Within PBEsol, tetragonal FeCuLuBaO5 in P4mm, no. 99 (remark: not the ground state; doubtful: two programs disagree under PBEsol) is found to have an extinction coefficient at 589 nm of 0.789. trigonal Al3NiTi in P3m1, no. 156 was studied in PBEsol, where its spectral reflectance at 589 nm equals 43.71 %, its real refractive index (589 nm) equals 2.785, its extinction coefficient at 589 nm equals 2.338, its real refractive index (193 nm) equals 1.135 and its extinction coefficient at 193 nm equals 2.498. C4H12F4O2Se2Sn2 in P-1 was studied in vdW-DF3-opt1, where its hole conductivity effective mass (directional harmonic mean) equals 2.281 m_0. HfAu4 in I4/mmm (on the lattice of NbAu4) was studied in AM05, where its N(E) within ~0.2 eV of E_F equals 0.525 states/eV per atom. Within PBEsol, rhombohedral Pt3Al3Ti2 in R-3m, no. 166 is found to have a bulk modulus K of 168 GPa. W2TiMoS8 in P3m1 (+1.6% biaxial strain in the (0001) plane) was studied in BEEF-vdW, where its strain-induced change in total energy equals 6.984 meV atom⁻¹ and its mean biaxial stress (tension positive) equals 3.592 GPa. Within WC, orthorhombic In3AgNiRh in Amm2, no. 38 (+2% equibiaxial strain in (001)) is found to have a N(E) within ~0.2 eV of E_F of 0.467 states/eV per atom. hexagonal CrN2 in P6_3/mmc, no. 194 was studied in PBEsol+DMFT, where its theoretical VBM–CBM gap equals 0.85 eV. trigonal Al5InP2As4 in P3m1, no. 156 (at a pressure of 1 GPa) was studied in GFN1-xTB (tight binding), where its cell volume per atom equals 22.0 Å³/atom. Within PET-OMat-S (machine-learned potential), tetragonal CuCoTi2 in I4/mmm, no. 139 is found to have a bulk modulus K of 129 GPa. orthorhombic Ga3Hf2 in Cmcm, no. 63 (+0.75% strain applied along the [010] axis) was studied in PET-OMat-S (machine-learned potential), where its strain-induced change in total energy equals 0.178 meV atom⁻¹ and its uniaxial stress (+ tensile, − compressive) equals 0.671 GPa. Within LDA (VWN), TaWS2Se2 in P-3m1 is found to have a N(E) within ~0.4 eV of E_F of 0.346 states/eV per atom.